Computed values

When an In atom (bonded to 6 O at 2.06 to 2.48 Å) in amorphous In-Ga-O with In:Ga = 1:1 (non-defective cell, melt-quench realization 5) is calculated with r2SCAN with semicore states (remark: such values missed their lab check, which had only other elements; a learned potential made the glass), the quadrupole coupling C_Q of ¹¹⁵In is -164 MHz.
We ran r2SCAN meta-GGA on an In atom (bonded to 7 O; to 6 O without the defect; 3.43 Å from the defect) at interstitial H (charge -1; as a hydroxyl; nearest metals Ga at 2.3 Å, In at 2.6 Å, In at 2.8 Å, Ga at 3.0 Å and In at 3.3 Å) in amorphous In-Ga oxide (In:Ga = 3:1) (remark: such values missed their lab check, which had only other elements; a learned potential made the glass; the structure isn't a minimum in HSE06; it may ionize in a larger cell; metals trap two of the electrons, and in HSE06 such forms are almost never as stable as charge +1; includes a lasting rearrangement of the glass) and found that its quadrupole coupling C_Q of ¹¹⁵In is -293 MHz and its field-gradient asymmetry η is 0.25.
We ran LAK on r2SCAN geometries on an In atom (bonded to 6 O; 2.62 Å from the defect) at interstitial H (charge +1; as a hydroxyl; nearest metals Ga at 2.3 Å, Ga at 2.6 Å, In at 2.6 Å, In at 3.0 Å and Ga at 3.0 Å) in amorphous In-Ga-Zn oxide (In:Ga:Zn = 2:3:1) (remark: such values missed their lab check, which had only other elements; a learned potential made the glass) and found that its quadrupole coupling C_Q of ¹¹⁵In is -331 MHz.
When an In atom (bonded to 6 O; to 5 O without the defect; 3.63 Å from the defect) at an O vacancy (charge +2; the missing O was bonded to 5 Zn; nearest metals Zn at 2.0 Å, Zn at 2.1 Å, Zn at 2.1 Å, Zn at 2.5 Å and Zn at 2.5 Å) in amorphous In-Zn-O with In:Zn = 1:2 is calculated with LAK on r2SCAN geometries (remark: such values missed their lab check, which had only other elements; a learned potential made the glass; includes a lasting rearrangement of the glass), the quadrupole coupling C_Q of ¹¹⁵In is -103 MHz.
When an In atom (bonded to 5 O at 2.06 to 2.20 Å) in amorphous In-Zn-O with In:Zn = 5:1 (non-defective cell, melt-quench realization 7) is calculated with r2SCAN with semicore states (remark: such values missed their lab check, which had only other elements; a learned potential made the glass; the sign means little, as η is near 1), the quadrupole coupling C_Q of ¹¹⁵In is -84 MHz.
When an In atom (bonded to 6 O at 2.09 to 2.42 Å) in amorphous In-Zn-O with In:Zn = 2:1 (non-defective cell, melt-quench realization 3) is calculated with r2SCAN with semicore states (remark: such values missed their lab check, which had only other elements; a learned potential made the glass), the quadrupole coupling C_Q of ¹¹⁵In is -227 MHz.
When an In atom (bonded to 5 O at 2.04 to 2.22 Å) in amorphous In-Zn oxide (In:Zn = 1:1) (defect-free, quenched sample 6) is calculated with LAK on r2SCAN geometries (remark: such values missed their lab check, which had only other elements; a learned potential made the glass), the quadrupole coupling C_Q of ¹¹⁵In is -269 MHz.
We ran LAK on r2SCAN geometries on an In atom (bonded to 5 O at 2.04 to 2.24 Å) in amorphous In-Ga-O with In:Ga = 2:1 (non-defective cell, melt-quench realization 3) (remark: such values missed their lab check, which had only other elements; a learned potential made the glass) and found that its quadrupole coupling C_Q of ¹¹⁵In is -162 MHz.
We ran r2SCAN meta-GGA on an In atom (neighbours O at 2.05, 2.06, 2.19 and 2.45 Å; H at 1.83 Å; nearest metal In at 3.12 Å; 1.83 Å from the defect) at an O vacancy holding one H (charge +1; as H on metal; the missing O was bonded to 4 In; nearest metals In at 2.0 Å, In at 2.3 Å, In at 2.4 Å, In at 2.8 Å and In at 4.0 Å) in In₂O₃ (amorphous) (remark: such values missed their lab check, which had only other elements; a learned potential made the glass) and found that its quadrupole coupling C_Q of ¹¹⁵In is -280 MHz and its field-gradient asymmetry η is 0.43.
When an In atom (bonded to 6 O; 3.89 Å from the defect) at an O vacancy with one H 4.2 Å away (charge -1; as H on metal; the missing O was bonded to 1 In and 2 Ga; the metals nearest to the vacant site are Zn at 1.7 Å, In at 1.8 Å, In at 2.3 Å, In at 2.4 Å and Ga at 3.5 Å) in a-InGaZnO (In:Ga:Zn = 4:1:1) is calculated with r2SCAN meta-GGA (remark: such values missed their lab check, which had only other elements; a learned potential made the glass; metals trap two of the electrons, and in HSE06 such forms are almost never as stable as charge +1), the quadrupole coupling C_Q of ¹¹⁵In is 234 MHz and the field-gradient asymmetry η is 0.49.
When an In atom (bonded to 6 O at 2.05 to 2.46 Å) in a-InGaZnO (In:Ga:Zn = 3:1:1) (non-defective cell, melt-quench realization 5) is calculated with r2SCAN with semicore states (remark: such values missed their lab check, which had only other elements; a learned potential made the glass), the quadrupole coupling C_Q of ¹¹⁵In is -373 MHz.
We ran r2SCAN meta-GGA on an In atom (bonded to 6 O; 2.85 Å from the defect) at interstitial H (charge +1; as a hydroxyl; nearest metals Ga at 2.4 Å, In at 2.5 Å, In at 2.8 Å, In at 2.9 Å and In at 3.0 Å) in amorphous In-Ga-Zn oxide (In:Ga:Zn = 3:2:1) (remark: such values missed their lab check, which had only other elements; a learned potential made the glass) and found that its quadrupole coupling C_Q of ¹¹⁵In is 195 MHz and its field-gradient asymmetry η is 0.52.